DFT results

Q³ α-cristobalite SiO2(101) surface (4.9 SiOH nm⁻²), band of the O-H stretch of weakly hydrogen-bonded OH bonded to Si (the higher in wavenumber of 2 such; 2 modes per cell) at the reacting site before the step O-H* + GaMe3 → O-GaMe2* + CH4, 1.6 nm² supercell by r2SCAN+rVV10 (remark: such values missed their lab check in r2SCAN+rVV10; rough for a hydrogen-bonded group) => anharmonic wavenumber (Morse estimate) 3582 cm-1
reaction of adsorbed Ni(tmeda)Cl2 with adsorbed Al(CH3)3 to give adsorbed Ni(tmeda)Cl and adsorbed Al(CH3)3Cl on Al-terminated NiAl(100), tmeda: tetramethylethylenediamine by optB88-vdW//rev-vdW-DF2 (remark: this method puts whole depositions too far uphill; a bond is so stretched that an adsorbate may be little more than its pieces) => reaction energy (each species adsorbed separately) -0.10 eV
HF/Si(100) at a coverage of 1.7 HF per nm² (starting from the clean p(2×2) buckled-dimer surface), recoil ejection of SiF from the surface, SiF group with 3 Si–Si bonds to the solid and its Si at 1.50 Å below the outermost atom, launched as a whole with 8.453 eV along the outward normal, 1.18 nm² surface cell, T = 0 K, single trajectory by r2SCAN molecular dynamics => kinetic energy of the SiF along the normal (at 101.8 fs) 1.05 eV, kinetic energy of the SiF along the normal (at 127.3 fs) 0.77 eV, kinetic energy of the SiF along the normal (at 157.3 fs) 0.60 eV
cubic Ga7AlAs8 (F-43m), Ir substituting for Ga, ordered-alloy cell, site 4a, As coordination number 4, mean interatomic distance to these As atoms 2.46 Å by HSE06 hybrid DFT => zero phonon line (electron capture at charge +1) 0.83 eV